Simulation summary

Calculations on CeZr2N4 (Pnma) (pair: Ce Zr) with a learned potential, in random cells that it relaxed and DFT didn't yield a MLFF-predicted energy of ordering for MLFF-relaxed structures not relaxed in DFT of 97 meV atom⁻¹.
With a learned potential, in random cells that it relaxed and DFT didn't, we obtain for orthorhombic Fe2TiO5 (Cmcm) (pair: Fe Ti) a MLFF-predicted energy of ordering for MLFF-relaxed structures not relaxed in DFT of 0.0 meV atom⁻¹.
Calculations on monoclinic W3TeS5 (Cm) (pair: S Te) with a learned potential, in random cells that it relaxed and DFT didn't yield a MLFF-predicted energy of ordering for MLFF-relaxed structures not relaxed in DFT of 3 meV atom⁻¹.
With a learned potential, in random cells that it relaxed and DFT didn't, we obtain for monoclinic La2Cu2Te3Se (P2_1) (pair: Se Te) a MLFF-predicted energy of ordering for MLFF-relaxed structures not relaxed in DFT of 17 meV atom⁻¹.
With a learned potential, in random cells that it relaxed and DFT didn't, we obtain for monoclinic Rb2SeS4 (C2) (pair: S Se) a MLFF-predicted energy of ordering for MLFF-relaxed structures not relaxed in DFT of 1 meV atom⁻¹.
With a learned potential, in random cells that it relaxed and DFT didn't, we obtain for orthorhombic CeMgZr3N6 (Cmc2_1) (pair: Mg Zr) a MLFF-predicted energy of ordering for MLFF-relaxed structures not relaxed in DFT of 15 meV atom⁻¹.
With a learned potential, in random cells that it relaxed and DFT didn't, we obtain for B2 FeRh (Pm-3m) a MLFF-predicted energy of ordering for MLFF-relaxed structures not relaxed in DFT of 129 meV atom⁻¹.